DFT results

Within rev-vdW-DF2, a sheet of 1T-TiSe2 (P-3m1) (3 layers) is found to have a work function of 5.54 eV.

Within PBEsol, the (11-20) surface of HfZrCN (R3m) (8.1 Å film) is found to have a work function of 3.23 eV.